Computed values

m-hafnium oxide, Sc_Hf center, charge 0, spin 1/2, about C1 symmetry, nucleus: O with 2 Hf at 2.02 to 2.10 Å and 1 Sc at 2.05 Å, 2.76 Å from the atom with the most spin / DFT-HSE06 (remark: a lower, rearranged state exists) / ¹⁷O isotropic hyperfine coupling constant: -6.08 MHz / oxygen-17 anisotropic hyperfine constant b, defined by A∥ = a + 2b: -5.78 MHz / ¹⁷O C_Q: 0.70 MHz / quadrupole asymmetry parameter: 0.42 / atomic spin population (Voronoi partitioning): 0.032 electrons / spin-up minus spin-down s occupation in the atom's PAW sphere: 0.001 electrons
α-quartz silica, C_O-Cu_i, charge 0, spin 1/2, about C1 symmetry, nucleus: O with 2 Si at 1.61 Å, 3.36 Å from the atom with the most spin / r2SCAN on HSE06 geometries (remark: in a test radical the isotropic part was over 25% off the all-electron value) / ¹⁷O isotropic hyperfine coupling constant: -4.74 MHz / oxygen-17 anisotropic hyperfine constant b, defined by A∥ = a + 2b: -1.07 MHz